First-principles data

Q: What does DD-PBE0 on HSE06 geometries give for Fe on Ga's site next to Zn on Ga's site in wurtzite GaN [P63mc] (charge 0, spin 2, about C1 symmetry, nucleus: Ga with 4 N at 1.94 to 1.97 Å, 3.2 Å from the atom with the most spin)?
A: The ⁶⁹Ga nuclear quadrupole coupling eQV_zz/h is 12.3 MHz and the atomic spin population (Voronoi partitioning) is 0.015 electrons.